First-principles data

InGaS3 (indium gallium sulfide) (Cmc2_1, #36) was studied in GGA-PBE, where its density equals 3.67 g/cc, its signed distance to the hull of all other phases (positive above) equals 9 meV/atom and its cohesive energy per atom equals 3.45 eV per atom.

Within r2SCAN+rVV10, TmAgTe2 (thulium silver telluride) (P3m1, #156) is found to have a density of 7.19 g/cc and a signed distance to the hull of all other phases (positive above) of 37 meV/atom. Experiment gives TmAgTe2 (P3m1) a density of 7.93 g/cm³ (trigonal, CuScS2 type, X-ray).

Li2FeO3 (lithium iron oxide) (P-1, #2) was studied in r2SCAN+U, where its density equals 3.81 g/cc and its signed distance to the hull of all other phases (positive above) equals -2 meV/atom.

BaCuSe2 (barium copper selenide) (Cmce, #64) was studied in r²SCAN, where its density equals 6.05 g/cc, its signed distance to the hull of all other phases (positive above) equals 90 meV/atom and its cohesive energy per atom equals 3.96 eV per atom.